crystal & symmetry & functional & atomic volume [A^3/atom] \\
\hline
Na3Ba2SrAsSb2 & Amm2 & PET-MAD-S 1.6 (machine-learned potential) & 32.7 \\
intermetallic Ta2VCr & P4/mmm & GGA-PBEsol & 14.8 \\
scandium titanium ruthenium silicide Sc2TiRu3Si3 & Amm2 & GGA-PBEsol & 14.6 \\
magnesium vanadium oxide Mg2VO4 & Fd-3m & MACE-MPA-0 (machine-learned potential) & 10.8 \\